- 2H-WSe2 (P63/mmc) doped on the W site to Re/(Re + W) = 12.5% (2.0×10²¹ cm⁻³), bulk layered crystal, periodic neutral dopants, undoped r2SCAN+rVV10 lattice, site symmetry mm2, no SOC: HSE06 on r2SCAN+rVV10 geometries (remark: not checked against measurements; another form is close in energy, and other methods may prefer it; its carriers are neither clearly free nor bound) height of the conduction valley at 0.25 of the K-to-H distance above the conduction band minimum in the pristine host 0.259 eV, energy depth of the K valence valley under the valence band edge, undoped host 0.192 eV, change on doping of the energy by which the K valence valley sits below E_V -0.104 eV